intermediate of the gas-phase oxidative addition Ru(acac)2(CO) + HI → RuH(acac)2I(CO), singlet, with both the old and the new bonds; acac: acetylacetonate
functional: PBE0-D3(BJ)//ωB97X-D3(BJ)
remark: not checked against measurements
enthalpy at 298 K relative to the separated reactants: -41.9 kJ/mol

product complex of the gas-phase abstraction Ru(dmbd)(CO)3 + O → Ru(CH3C(CH2)C(CH2)CH2)(CO)3 + OH, triplet; dmbd: 2,3-dimethylbutadiene
functional: ωB97M-V//ωB97X-D3(BJ)
remark: not checked against measurements
enthalpy at 298 K relative to the separated reactants: -154.5 kJ/mol